* amorphous InGaZnO4 (cooled at 3 K/ps), In atom (bonded to 6 O at 1.99 to 2.52 Å), defect-free, quenched sample 8: r²SCAN with semicore states (remark: such values missed their lab check, which had only other elements; a learned potential made the glass) QCC C_Q for In-115 -375 MHz